DFT results

Si(111) surface with each topmost Si atom bonded to one H atom, etch step (*Si)3Si(OH) + HF(g) → (*Si)2SiF(OH) + *SiH (HF breaking the Si-Si back bond), 1.15 nm² supercell by HSE06-D3(BJ)//r²SCAN+rVV10 with a ωB97M-V cluster correction (remark: r2SCAN+rVV10 missed its lab check on barriers) => intrinsic activation barrier (referenced to the adsorbed reactants) 2.07 eV, barrier height relative to the separated reactants 1.67 eV, reverse barrier height 2.25 eV
α-cristobalite SiO2(101) at a single-silanol coverage of 4.9 groups/nm², etch step (*O)2SnF2 + HF(g) → (*O)SnF3···*OH (HF adding across the Sn-O back bond; once the site has reacted with 1 HF; Sn in place of the reacting Si atom; the site also has a dative bond to *OH), 1.63 nm² supercell by rev-vdW-DF2//r²SCAN+rVV10 (remark: r2SCAN+rVV10 missed its lab check on barriers) => intrinsic activation barrier (referenced to the adsorbed reactants) 0.20 eV, barrier height relative to the separated reactants -0.31 eV, reverse barrier height 0.34 eV